Simulation summary

Co-Ni-Ga compound CoNi₉Ga₂ (P4/mmm); r2SCAN; states at the Fermi level: 0.61 per eV per atom
WC-type VN (P-6m2); r2SCAN; states at the Fermi level: 0.10 per eV per atom